Calculated properties

Sc3Te4 (R3m); r2SCAN+rVV10; cell volume per atom: 29 A^3/atom
Ni7Y12 (Im-3); DFT (r2SCAN); largest atomic magnetic moment: 0.19 Bohr magnetons; magnetization: 0.11 T; abs(P(E_F)): 15 %; energy by which FM order is favored over the best competing order: 57 meV per magnetic atom
NaZn4Sb3 (P63/mmc); hybrid DFT (HSE06); calculated band-gap energy: 0.0 eV
KB2H7 (P212121); DFT (r2SCAN); ΔE_f: -0.3 eV per atom
Lu2BaF8 (I222); DFT (PBE); total magnetic moment per atom: 0.0 Bohr magnetons per atom
UNS (P4/nmm), compare: unasked; DFT (PBE); volume per atom (PBE): 15.68 A^3/atom; energy of formation calculated with the PBE functional: -1.467 eV per atom; max. atomic moment μ_max (PBE): 0.88 Bohr magnetons
potassium aluminum carbonate hydroxide (Cmcm); r2SCAN+rVV10; density ρ: 2.58 g/cm³; E_compound − E_competing phases: -13 meV/atom; cohesive energy of the solid: 5.16 eV per atom
Ru3SnSr4O12 (P2_1/c); DFT (r2SCAN); total magnetic moment per atom: 0.3 Bohr magnetons per atom
M'-yttrium tantalate; DFT (r2SCAN); density ρ: 7.53 g/cm³; E_compound − E_competing phases: -67 meV/atom; cohesive energy of the solid: 7.47 eV per atom; vs lab value: YTaO4 (M' monoclinic, P2/c): density = 7.55 g/cm³ (lightly doped phosphor)
NbAuTl2O4 (Amm2); DFT (r2SCAN); density ρ: 9.57 g/cm³; E_compound − E_competing phases: 43 meV/atom; cohesive energy of the solid: 4.77 eV per atom
Mg3SbAs (P6_3mc); HSE06+D3; total magnetic moment per atom: 0.0 Bohr magnetons per atom
Rh14B5 (Cm); DFT (r2SCAN); largest atomic magnetic moment: 0.36 Bohr magnetons; magnetization: 0.19 T; abs(P(E_F)): 9 %; energy by which FM order is favored over the best competing order: 1 meV per magnetic atom
FeMnO4 (I4_1md); r2SCAN+U; density ρ: 5.04 g/cm³; E_compound − E_competing phases: 88 meV/atom
Ga5Cu2Li3Se10 (C222); r2SCAN+rVV10; relative mass taken up as O2 in the first step: 5.0 %
PtOsW (Pnma); DFT (r2SCAN); ΔE_f: -0.2 eV per atom
VCrFeO7 (P6_3); r2SCAN+U; ΔE_f: -1.9 eV per atom